Calculated properties

trigonal GeO2(10-11)/rhombohedral B(11-20) heterojunction; r2SCAN+rVV10 with HSE06 band edges; VBM of GeO2 relative to B: -5.16 eV; CBM of GeO2 relative to B: -1.78 eV
P3121 BeF2(10-10) on P63/mmc InSe(0001); r2SCAN+rVV10 with HSE06 band edges; VBM of BeF2 relative to InSe: -6.21 eV; CBM of BeF2 relative to InSe: 3.73 eV
Ir2Si on Si(111), with segregated Ge; r2SCAN; interfacial energy: -0.04 J/m2
Pb(111) on NiSi2(111) (fluorite structure); r2SCAN+rVV10; work of separation: 1.14 J/m2; interfacial work of adhesion (bounded above by 2γ of the metal): 0.93 J/m2; θc: 0 degrees; metal–substrate distance: 2.58 Å
cubic NdSe(100) with a tetragonal Sn(110) overlayer; r2SCAN+rVV10; work of separation: 1.24 J/m2; minimum interfacial distance: 3.17 Å; work function difference (Sn minus NdSe): 2.00 eV
MoSTe/PdSe2 vdW heterojunction; r2SCAN+rVV10 with HSE06 band edges (remark: this method failed a lab check: barrier for holes); VBM of PdSe2 relative to MoSTe: -1.111 eV
WC/Si(110) metal-semiconductor junction; r2SCAN with HSE06 band edges (remark: this method failed its lab check); n-type SBH: 0.34 eV; p-type SBH: 0.78 eV
orthorhombic V6Si5(010) with an orthorhombic Co2Si(001) overlayer; r2SCAN+rVV10; work of separation: 4.79 J/m2; minimum interfacial distance: 2.15 Å; work function difference (Co2Si minus V6Si5): 0.54 eV
P4/mmm TiAl(110) on Pbam PbZrO3(100); r2SCAN+rVV10 with HSE06 band edges (remark: this method failed a lab check: a barrier's change between two metals on one substrate); n-type SBH: 1.66 eV; p-type SBH: 1.87 eV
Cmce P(010) on P41212 TeO2(101); r2SCAN+rVV10; work of separation: 0.33 J/m2; minimum interfacial distance: 3.06 Å; interfacial dipole: 0.06 eV
crystalline Al3Mo on amorphous HfO2 with 4.5 O/nm² between them; r2SCAN (remark: a learned potential made the glass; this method failed its lab check); effective work function: 3.775 eV
crystalline Sc3Zr/HfO2 gate stack, with 4.5 interfacial O atoms per nm²; r2SCAN (remark: a learned potential made the glass; this method failed its lab check); effective work function: 3.418 eV